First-principles data

formula, symmetry, system, method, remark, result
LaF3(0001), -, "reaction La* + 3 F* + 2 H2O(g) → La vacancy + LaF(OH)2(g) + 2 HF(g) at a top La atom (originally bonded to 9 F), lateral cell area of 1.33 nm²", RPBE//r²SCAN+rVV10, r2SCAN+rVV10 missed its lab check on which materials etch, overall reaction energy per removed atom 4.51 eV
w-AlN, -, "Ca_Al–Mg_Al, charge 0, spin 1, about Cs symmetry, nucleus: Al with 4 N at 1.83 to 1.92 Å, 1.92 Å from the atom with the most spin, mean of 2 alike", HSE06, the ground state is unsure, ²⁷Al C_Q 7.80 MHz; quadrupole asymmetry parameter 0.45; Voronoi atomic spin population ρ -0.005 electrons; s-orbital spin population in the atom's PAW sphere -0.003 electrons; spin-up minus spin-down p occupation in the atom's PAW sphere -0.006 electrons; d-orbital spin population in the atom's PAW sphere 0.003 electrons
β-Ga2O3, C2/m, "C on O's site next to Sn on Ga's site, charge 0, spin 1/2, on the Ga site with 6 O at a mean 2.00 Å and the O site with 3 Ga at a mean 1.87 Å, about Cs symmetry, nucleus: Ga with 3 O at 1.86 to 1.89 Å and 1 C at 1.87 Å, 1.87 Å from the atom with the most spin, mean of 2 alike", DD-PBE0 on HSE06 geometries, this charge is never the stable one, ⁶⁹Ga nuclear quadrupole coupling eQV_zz/h -39.4 MHz; Voronoi atomic spin population ρ 0.011 electrons
reaction Zr(cyclo[CCHCHCHCH])(Cp)* → Zr(Cp)* + cyclo[CCHCHCHCH]* on Al-terminated D023-ZrAl3(110), -, -, harmonic transition-state theory on optB88-vdW//rev-vdW-DF2, the same calculation in rev-vdW-DF2 missed its lab check on barriers, "log₁₀(k_−1/s⁻¹), reverse step, per site with θ = 1 for each reacting adsorbate, T = 300 °C 6.0"
Ru(0001)-(2×2) with 0.25 ML of O in hcp sites, -, "C atom (bonded to 4 C; one of 2 alike) of intact adsorbed 2,2,6,6-tetramethyl-3,5-heptanedione (enol), 0.57 nm⁻² coverage", r²SCAN+rVV10, -, shortest C–C bond 1.51 Å; upper end of the C–C bond-length range 1.54 Å; height z (z = 0 at the top heavy atom of the adsorbate-free surface) 3.2 Å
the transition state for diffusion of O into the Sc-terminated ScSi(010) surface, -, "axes c < a < b, 1.7 O atoms/nm², between its most stable site on the surface and that up to 2.15 Å deep", rev-vdW-DF2, "run without spin, though it may be magnetic", "frozen-host vibration frequency of the oxygen atom for the softer of its two modes transverse to the path 497 cm⁻¹; O vibrational frequency (higher of two transverse modes, frozen lattice) 558 cm⁻¹"
"dissociation of adsorbed SiI2N(CH3)2 into adsorbed N(CH3)2 and SiI2 on the (110) surface of tetragonal MoSi2, Mo/Si-terminated", -, -, harmonic transition-state theory on r²SCAN+rVV10//rev-vdW-DF2, "the same calculation in rev-vdW-DF2 missed its lab check on barriers; an adsorbate has partly split; the barrier may be far too high, as the path may not begin at the reactant's lowest pose", log10 k_f(200 °C) in s⁻¹ -3.0; log10 k_f(300 °C) in s⁻¹ -0.3; log10 k_f(400 °C) in s⁻¹ 1.6
Si-terminated bare CoSi2(111) surface (outermost trilayer Si-Co-Si), -, "surface Si atom (bonded to 3 Co and Si, and to Cl and Mo of the adsorbate; 0.1 Å above the adsorbate-free surface's top heavy atom) beside reacted MoOCl4 (split into Cl2MoO (on Co and Si), Cl (on Si) and Cl (on Co and Si)), 0.91 nm⁻² coverage", PBEsol ΔSCF on r²SCAN+rVV10 geometries, "its lab check passed, but had no case like this; other products may be lower", "binding energy of the Si 2p3/2 photoemission line (zero at the Fermi level, calibrated using one measured line) 99.89 eV; Si 2p3/2 binding energy shift relative to the substrate peak 0.31 eV"
amorphous In-Ga-Zn oxide (In:Ga:Zn = 2:3:1), -, "Ga atom (with a share of the trapped electrons; neighbours O at 1.87, 1.89 and 1.93 Å; nearest metal In at 2.69 Å; 1.6 Å from the defect) at an O vacancy (charge 0; the missing O was bonded to 1 In and 2 Ga; nearest metals Ga at 1.6 Å, In at 1.7 Å, Ga at 2.8 Å, Ga at 3.2 Å and Ga at 3.6 Å)", HSE06 on r²SCAN geometries, such values missed their lab check; a learned potential made the glass; includes a lasting rearrangement of the glass, nuclear quadrupole coupling constant C_Q of ⁷¹Ga -13.6 MHz; η (EFG) 0.43
"(Zn, Hf)-codoped w-GaN with Zn on 16.7% and Hf on 16.7% of cation sites", -, "(0001) film, -2% biaxial strain, one Ga32Zn8Hf8N48 SQS, lowest-barrier unconstrained switching path found, 48 f.u.", PBEsol, not checked against measurements, ΔE_sw (switching barrier) 98.9 meV per formula unit
interstitial oxygen near the interface between amorphous SiO2 and the underlying amorphous InGaZnO4, -, "3.7 Å deep in the amorphous InGaZnO4 measured from interface #1, number of bonds: 1 to O for charge +2 e, 2 to Ga and 1 to In for charge -2 e", HSE06, one site in one model; shallow levels aren't counted; includes a wider rearrangement of the stack; the defect moves or rebonds away from this site; its depth differs with its charge, stable charge state at the a-InGaZnO4 VBM 2 e; equilibrium charge state at E_F = E_C in a-InGaZnO4 -2 e
amorphous indium gallium oxide with an atomic In:Ga ratio of 2:1, -, "O atom (bonded to 2 In and 1 Ga at 1.82 to 2.07 Å), pristine structure from quench run 4", HSE06 on r²SCAN geometries, such values missed their lab check; a learned potential made the glass, electric quadrupole coupling constant C_Q of the O-17 nucleus 5.32 MHz
BAs, No. 216, "B-site Ge at the 90° As-core Shockley partial, Burgers vector 1/6⟨112⟩, line along ⟨110⟩, glide plane (111), core structure: glide set, with the double-period reconstruction, one defect per 13.5 Å of line", HSE06 on r²SCAN geometries, "the same calculation in r2SCAN missed its lab check in Si; the core shifts or is rebuilt, so it depends on the defects' spacing; includes the potential of a charged line, which depends on the cell", "binding energy of the defect to the dislocation, positive for attraction, Fermi level 46% of the way from VBM to CBM, charge state -1 at the core vs +1 in the bulk 1.46 eV; segregation energy to the dislocation for charge state +1, sign chosen so that positive means attraction 0.69 eV"
short-circuited W(110)/HfO2(001)/W(110) capacitor with a polar Pca2_1 film, -, "8 cation planes thick, bcc W strained to fit the film, abrupt single-domain model, polarization counted from cubic fluorite, with 1/2 O added and 1/2 H added for each outermost cation at its top interface, polarized toward the top interface, planes counted from the interface that the polarization points away from", r²SCAN+rVV10, not checked against measurements, DOS at the Fermi level in cation layer 1 0.10 per eV per cation; DOS at the Fermi level in cation layer 2 0.0058 per eV per cation; DOS at the Fermi level in cation layer 3 0.00027 per eV per cation; DOS at the Fermi level in cation layer 4 1.8e-05 per eV per cation; DOS at the Fermi level in cation layer 5 2.3e-05 per eV per cation; DOS at the Fermi level in cation layer 6 0.00026 per eV per cation
diamond (C), -, "Mg_C–N_C, q = +1, S = 1, approx. C3v", HSE06, -, total spin-up minus spin-down population of the C atoms 1.87 electrons; total spin-up minus spin-down population of the Mg atoms 0.13 electrons; total spin-up minus spin-down population of the N atoms 0.00 electrons
"slab model of the orthorhombic Pbcn ZrO2 (100) surface (free-standing, 6 cation layers)", -, "Miller indices based on a 5.0 × 5.6 × 5.2 Å unit cell, relaxed in-plane lattice constants, areas taken before relaxation, unpassivated", HSE06 on r²SCAN+rVV10 geometries, "not checked against measurements; the Pbcn crystal isn't quite a minimum; the film left that phase as it relaxed, and what it became depends on the search", slab energy in excess of the bulk crystal divided by the total area of both surfaces 1.165 J/m²; ΔE_tot w.r.t. the bulk P21/c phase 464.7 meV per cation; absolute vacuum-level difference between the two surfaces 0.00 eV
interstitial hydrogen near the interface between amorphous ZrO2 and the underlying amorphous Al2O3, -, "depth of 1.6 Å in amorphous ZrO2 from interface 2, 1 O neighbor(s) in charge state +1, 2 Zr neighbor(s) in charge state -1, E_F = E_VBM of a-ZrO2, referenced to molecular H2", HISS, "one site in one model; the H stays a proton, with its electrons on the stack's own atoms; not checked against measurements", "formation energy, charge state 0 1.92 eV"
3C-SiC, -, "Rh_Si, 3C polytype, charge 0, spin 1/2, about C3v symmetry, nucleus: C with 4 Si at 1.89 Å, 5.68 Å from the atom with the most spin", PBEsol on HSE06 geometries, -, "¹³C isotropic hyperfine parameter a_iso 14.1 MHz; dipolar part of the ¹³C hyperfine interaction, (A∥ − A_iso)/2 0.05 MHz; Voronoi atomic spin population ρ 0.003 electrons"
lone Pd adatom at a step of Au(100) whose edge runs along a close-packed row, -, -, transition-state theory on PBEsol with r²SCAN+rVV10's prefactor, the same calculation in r2SCAN+rVV10 missed its lab check on barriers, "k_hop,down per path (T = 25 °C) 8.6e-09 s⁻¹; k_hop,down per path (T = 100 °C) 0.00012 s⁻¹; k_hop,down per path (T = 250 °C) 6.0 s⁻¹; k_hop,down per path (T = 400 °C) 2500 s⁻¹"
"silanol-terminated SiO2 (α-cristobalite, (101) face) with 4.9 single ≡Si–OH sites per nm²", -, "S atom (in C2H7NSSb; bonded to H and Sb) of the adsorbed product of the step O-Sb(NMe2)2* + H2S → O-Sb(NMe2)(SH)* + HNMe2 (earlier: Sb(NMe2)3 binds at O-H and loses NMe2 as HNMe2), 0.61 nm⁻² coverage", r²SCAN+rVV10, the product may have lower forms, sulfur–hydrogen bond length 1.34 Å; sulfur–antimony bond length 2.44 Å; height z (z = 0 at the top heavy atom of the adsorbate-free surface) 2.5 Å
amorphous Ga-Zn oxide (Ga:Zn = 1:5), -, "Zn atom (bonded to 4 O; 3.33 Å from the defect) at an O vacancy holding one H (charge -1; as H on metal; the missing O was bonded to 1 Ga and 3 Zn; nearest metals Zn at 1.6 Å, Zn at 2.2 Å, Zn at 2.2 Å, Ga at 2.3 Å and Zn at 3.3 Å)", r2SCAN, "such values missed their lab check; a learned potential made the glass; it may ionize in a larger cell; metals trap two of the electrons, and in HSE06 such forms are almost never as stable as charge +1", nuclear quadrupole coupling constant C_Q of ⁶⁷Zn 25.8 MHz; η (EFG) 0.61
Ba-deficient perovskite BaZrO3 with 1 Ba-site vacancy and 2 Ba-site Gd per 8 f.u., -, "most favourable arrangement found, vanishing stress tensor, Pmm2, pseudocubic setting with a ≤ b ≤ c", LDA, not checked against measurements, cell length a 4.083 Å; cell parameter along the b axis 4.086 Å; c lattice parameter 4.099 Å; V_f.u. 68.39 Å³; mean metal–anion–metal bridging angle between octahedra 159.6 degrees
vacant Si site near the interface of Al2O3 on 4H-SiC(0001), -, "in 4H-SiC at a depth of 1.4 Å from its C-face (000-1) interface with Al2O3 (no. 2), 4 C in the site's first shell", TASK, one site in one model; the defect moves or rebonds away from this site; includes a wider rearrangement of the stack; not converged with the cell's size; the same calculation in HSE06 missed its lab check, defect effective U parameter centered on charge state +1 -0.13 eV
an extra In atom in amorphous Y2O3, -, "charge +1, mean over cells", r²SCAN+rVV10 on r²SCAN geometries, not checked against measurements; a learned potential made the glass, "E_m (10 Å, from lowest-energy site) 3.85 eV"